## pyrochlore Er<sub>2</sub>Sn<sub>2</sub>O<sub>7</sub>
r2SCAN results
r2SCAN electronic dielectric constant: 4.00